First-principles data

Within DFT (r2SCAN), decohesion at a (111) layer of manganese atoms substituting for copper in copper (Fm-3m) (Mn coverage 18.09 atoms nm⁻² or 1 per primitive 1×1 cell of the plane, no net cell charge, cut through a 2.06 Å interlayer gap, Mn embedded in the bulk before separation) is found to have a q_Bader(Mn) of 0.25 e, a nearest-neighbor Mn-Mn distance of 2.527 Å, an atomic magnetic moment of manganese of 3.29 μB and an expansion perpendicular to the sheet of 0.23 Å.
Within DFT (r2SCAN), a Mn-on-C substitution in cubic NbC (Fm3̄m) is found to have a q_Bader(Mn) of -0.95 e, an atomic magnetic moment of manganese of 0 μB, a relaxation volume of 7.7 Å3 and a shortest manganese-niobium distance of 2.33 Å.
Within DFT (r2SCAN), Mn migration by the vacancy mechanism in IrAl (Pm-3m) (on Al's site, paired with a vacancy of Al) is found to have a QTAIM charge of Mn in the ground-state configuration of 0.96 e, a μ(Mn) in the lowest-energy state of 3.82 μB, a ground-state relaxation volume of -5.9 Å3, a nearest manganese-iridium separation in the lowest-energy state of 2.61 Å and a nearest manganese-aluminum separation in the lowest-energy state of 2.95 Å.
Within DFT (r2SCAN), decohesion at a (0001) layer of manganese atoms substituting for ruthenium in ruthenium (P6_3/mmc) (manganese sheet concentration 3.95/nm², equivalent to 1 in every 4 primitive planar cells, neutral supercell, split at an interlayer distance of 2.13 Å and then relaxed, Mn on the exposed face) (remark: r2SCAN probably overstates the clean faces' magnetism) is found to have a q_Bader(Mn) of 0.67 e, a shortest manganese-ruthenium distance of 2.712 Å, a height of manganese relative to the outermost substrate atom of 0.17 Å and an atomic magnetic moment of manganese of 3.73 μB.
Within DFT (r2SCAN), the Mn_Al defect in Ru2Al3 (I4/mmm) (lowest-energy inequivalent site) is found to have a q_Bader(Mn) of 0.71 e, an atomic magnetic moment of manganese of 3.32 μB, a relaxation volume of 0.2 Å3, a shortest manganese-ruthenium distance of 2.64 Å and a shortest manganese-aluminum distance of 2.77 Å.
Within DFT (r2SCAN), the Mn_i defect in palladium silicide (P-62m) is found to have a q_Bader(Mn) of 0.83 e, an atomic magnetic moment of manganese of 4.07 μB, a relaxation volume of 17.5 Å3, a shortest manganese-palladium distance of 2.50 Å and a shortest manganese-silicon distance of 2.61 Å.
Within DFT (r2SCAN), Mn migration by the interstitial mechanism in NbN (P-6m2) is found to have a QTAIM charge of Mn in the ground-state configuration of 0.02 e, a μ(Mn) in the lowest-energy state of 0 μB, a ground-state relaxation volume of 15.3 Å3 and a nearest manganese-nitrogen separation in the lowest-energy state of 1.75 Å.